DFT results

rhombohedral CsK₂InCl₆ [R3, no. 146]
functional: HSE06
calculated smallest valence-to-conduction band gap at the same k-point: 5.379 eV

orthorhombic Mg₂ZnSn₃O₆ [Fmm2, no. 42]
functional: PBEsol
atomic volume: 16.6 Å3/atom

LaFeGa5 [P4/mmm]
functional: HSE06
remark: not the ground state; doubtful
elastic stiffness constant C33: 158.0 GPa
elastic stiffness constant C44: 58.50 GPa
Poisson's ratio (Voigt–Reuss–Hill average): 0.230
vL (polycrystal): 4.848 km s⁻¹
aggregate shear-wave velocity VS: 2.871 km s⁻¹
Debye temperature (elastic): 357.7 K

monoclinic Ba₂SrIn₂As₃P [Cm, no. 8]
functional: r2SCAN
atomic volume: 29.9 Å3/atom